Computed values

r²SCAN predicts that CaMgGa4 (P-6m2) has a rigidity modulus of 35.0 GPa, a tensile modulus of 87.4 GPa, a Poisson's ratio of 0.25, a D_calc of 4.86 g/cm^3, a bulk modulus of 56.7 GPa and a universal elastic anisotropy index of 0.32. r²SCAN predicts that Li2B2S5 (#63) has a rigidity modulus of 9.4 GPa, a tensile modulus of 24.5 GPa, a Poisson's ratio of 0.30, a D_calc of 1.82 g/cm^3, a bulk modulus of 19.5 GPa and a universal elastic anisotropy index of 0.89. r²SCAN gives ErAl3C3 (#194) a rigidity modulus of 151 GPa, a tensile modulus of 350 GPa, a Poisson's ratio of 0.16, a D_calc of 5.48 g/cm^3, a bulk modulus of 171 GPa and a universal elastic anisotropy index of 0.02. r²SCAN gives IrGe (#62) a rigidity modulus of 68.2 GPa, a tensile modulus of 182 GPa, a Poisson's ratio of 0.34, a D_calc of 14.1 g/cm^3, a bulk modulus of 178 GPa and a universal elastic anisotropy index of 1.3.